We ran HSE06 on r2SCAN geometries on an O atom (bonded to 2 In and 2 Ga; 3.72 Å from the defect) at interstitial H (charge -1; as a hydroxyl; nearest metals Ga at 2.3 Å, In at 2.5 Å, In at 2.7 Å, In at 2.7 Å and In at 2.9 Å) in amorphous In-Ga oxide (In:Ga = 1:1) (remark: such values missed their lab check; a learned potential made the glass; metals trap two of the electrons, and in HSE06 such forms are almost never as stable as charge +1) and found that its quadrupole coupling C_Q of ¹⁷O is 2.38 MHz.

When an O atom (bonded to 1 In, 1 Ga and 1 Zn; 2.95 Å from the defect) at interstitial H (charge -1; as H on metal; nearest metals Zn at 1.6 Å, Zn at 1.8 Å, Ga at 3.0 Å, Zn at 3.4 Å and Zn at 3.4 Å) in amorphous InGaZnO4 (cooled at 3 K/ps) is calculated with DFT-r2SCAN (remark: such values missed their lab check; a learned potential made the glass; usually not the lowest form at this charge; includes a lasting rearrangement of the glass), the quadrupole coupling C_Q of ¹⁷O is 5.62 MHz and the field-gradient asymmetry η is 0.28.

We ran LAK on r2SCAN geometries on an O atom (bonded to 3 Ga and 1 Zn; to 3 Ga without the defect; 2.45 Å from the defect) at interstitial H (charge -1; as H on metal; nearest metals Ga at 1.7 Å, Ga at 1.8 Å, Ga at 3.2 Å, Ga at 3.3 Å and Ga at 3.6 Å) in a-GaZnO (Ga:Zn = 2:1) (remark: such values missed their lab check; a learned potential made the glass; usually not the lowest form at this charge; includes a lasting rearrangement of the glass) and found that its quadrupole coupling C_Q of ¹⁷O is -2.36 MHz.

When an O atom (bonded to 2 In and 1 Ga at 1.82 to 2.12 Å) in amorphous oxide with a metal composition of In:Ga:Zn = 3:1:2 (defect-free, melt-quenched sample 1) is calculated with LAK on r2SCAN geometries (remark: such values missed their lab check; a learned potential made the glass), the quadrupole coupling C_Q of ¹⁷O is 4.92 MHz.

We ran HSE06 on r2SCAN geometries on an O atom (bonded to 2 In and 1 Zn; 3.07 Å from the defect) at an O vacancy (charge +2; the missing O was bonded to 2 In and 1 Ga; nearest metals In at 2.2 Å, Ga at 2.7 Å, Zn at 2.7 Å, In at 2.7 Å and Zn at 3.0 Å) in amorphous oxide with a metal composition of In:Ga:Zn = 2:1:1 (remark: such values missed their lab check; a learned potential made the glass; the sign means little, as η is near 1) and found that its quadrupole coupling C_Q of ¹⁷O is -6.18 MHz.

We ran DFT-r2SCAN on an O atom (bonded to 2 In and 2 Zn; to 2 In, 1 Ga and 1 Zn without the defect; 2.80 Å from the defect) at an O vacancy holding one H (charge -1; as H on metal; the missing O was bonded to 2 In, 1 Ga and 1 Zn; nearest metals Zn at 1.8 Å, In at 1.8 Å, Zn at 2.5 Å, In at 2.7 Å and In at 3.5 Å) in amorphous In-Ga-Zn oxide (In:Ga:Zn = 4:1:1) (remark: such values missed their lab check; a learned potential made the glass; it may ionize in a larger cell; metals trap two of the electrons, and in HSE06 such forms are almost never as stable as charge +1) and found that its quadrupole coupling C_Q of ¹⁷O is 2.96 MHz and its field-gradient asymmetry η is 0.76.

We ran LAK on r2SCAN geometries on an O atom (bonded to 2 Ga and 1 Zn; 3.82 Å from the defect) (the lower in coupling of 2 such) at interstitial H (charge +1; as a hydroxyl; nearest metals Zn at 2.3 Å, Zn at 2.5 Å, Zn at 2.5 Å, In at 2.6 Å and Ga at 2.7 Å) in amorphous oxide with a metal composition of In:Ga:Zn = 1:1:4 (remark: such values missed their lab check; a learned potential made the glass) and found that its quadrupole coupling C_Q of ¹⁷O is 3.49 MHz.

When an O atom (bonded to 4 In at 2.05 to 2.24 Å) in amorphous In2O3 (a-In2O3) (defect-free, melt-quenched sample 2) is calculated with r2SCAN with semicore states (remark: such values missed their lab check; a learned potential made the glass), the quadrupole coupling C_Q of ¹⁷O is -1.96 MHz.

We ran DFT-r2SCAN on an O atom (bonded to 2 Ga and 1 Zn at 1.82 to 1.98 Å) in amorphous In-Ga-Zn oxide (In:Ga:Zn = 2:2:1) (defect-free, quenched sample 4) (remark: such values missed their lab check; a learned potential made the glass) and found that its quadrupole coupling C_Q of ¹⁷O is 5.15 MHz and its field-gradient asymmetry η is 0.68.

When an O atom (bonded to 4 In; 3.21 Å from the defect) at an O vacancy (charge +2; the missing O was bonded to 2 In, 1 Ga and 1 Zn; nearest metals Zn at 2.1 Å, In at 2.4 Å, Ga at 2.5 Å, In at 2.7 Å and Zn at 3.3 Å) in amorphous In-Ga-Zn oxide (In:Ga:Zn = 3:1:1) is calculated with LAK on r2SCAN geometries (remark: such values missed their lab check; a learned potential made the glass; includes a lasting rearrangement of the glass; the sign means little, as η is near 1), the quadrupole coupling C_Q of ¹⁷O is 2.06 MHz.

We ran HSE06 on r2SCAN geometries on an O atom (bonded to 2 In and 2 Ga; 3.28 Å from the defect) at interstitial H (charge -1; as a hydroxyl; nearest metals Ga at 2.4 Å, In at 2.5 Å, In at 2.8 Å, Ga at 2.9 Å and Ga at 3.0 Å) in amorphous In-Ga oxide (In:Ga = 1:2) (remark: such values missed their lab check; a learned potential made the glass; it may ionize in a larger cell; metals trap two of the electrons, and in HSE06 such forms are almost never as stable as charge +1) and found that its quadrupole coupling C_Q of ¹⁷O is 1.76 MHz.

We ran HSE06 on r2SCAN geometries on an O atom (bonded to 2 In and 2 Zn; to 3 In and 1 Zn without the defect; 2.13 Å from the defect) at an O vacancy (charge +2; the missing O was bonded to 2 In and 2 Zn; nearest metals Zn at 2.1 Å, In at 2.3 Å, In at 2.5 Å, Zn at 3.0 Å and Zn at 3.1 Å) in amorphous In-Zn oxide (In:Zn = 1:1) (remark: such values missed their lab check; a learned potential made the glass) and found that its quadrupole coupling C_Q of ¹⁷O is -2.52 MHz.